Simulation summary

We ran DFT-r2SCAN on the (100) surface of K2TiF5 (Immm) (6.0 Å film) and found that its conduction band minimum below the vacuum level is 1.9 eV.
We ran DFT-PBEsol on the (11-20) surface of CrMoCN (P3m1) (5.6 Å film) and found that its γ_surf is 2.7 J m⁻².